When La<sub>3</sub>In<sub>2</sub>Ga in #164 is calculated with DFT (PBEsol) (remark: without LO-TO splitting), the top zone-centre optical mode is 145 1/cm.
We ran SevenNet-l3i5+D3(BJ) (machine-learned potential) on Zn<sub>4</sub>SnGeO<sub>8</sub> in #12 and found that its Hill-averaged shear modulus G<sub>H</sub> is 57.21 GPa, its E<sub>VRH</sub> is 152.9 GPa, its Hill-averaged Poisson ratio is 0.336, its longitudinal wave speed c<sub>L</sub> in a polycrystal is 6.171 km s⁻¹, its S-wave velocity of the polycrystalline material is 3.066 km s⁻¹ and its Debye temperature from elastic constants is 456.2 K.
We ran mBEEF on PbSn2CdTe4 in Pmm2 (remark: doubtful: it includes the strain energy of another functional's geometry) and found that its formation energy is -0.29 eV per atom.
We ran DFT (r2SCAN) on Mn<sub>2</sub>AuSnS<sub>4</sub> in #121 and found that its total magnetic moment per atom is 0.00 μB per atom.